orthorhombic Ba3Hf3Mg2Sb10 (#38) / PET-MAD-S 1.6 (machine-learned potential) (remark: without LO-TO splitting) / highest optical phonon frequency at Γ 257 cm^-1